Calculated properties

## CuMn₅Se₆ in R-3, #148
LDA results
remark: not the ground state
density of states N(E) averaged over approximately EF ± 0.4 eV: 0.650 states/eV per atom
spin polarization ratio near the Fermi energy: 0.54 %
highest spin moment of any atom: 3.962 μB

## NiCo₃Si₈ in Cmmm, #65, pressure: 10 GPa
GGA-PBEsol results
density of states N(E) averaged over approximately EF ± 0.4 eV: 0.241 states/eV per atom

## Ga₃O₄ in Fd-3m, #227, cell parameters taken from Co₃O₄
LDA results
density of states N(E) averaged over approximately EF ± 0.4 eV: 0.202 states/eV per atom

## Co₃RuSi₈ in R-3m, #166, uniaxially strained by -1.2% along [1-100]
GGA-PBE results
density of states N(E) averaged over approximately EF ± 0.4 eV: 0.362 states/eV per atom
elastic strain energy: 0.812 meV atom⁻¹
tension-positive uniaxial stress: -1.722 GPa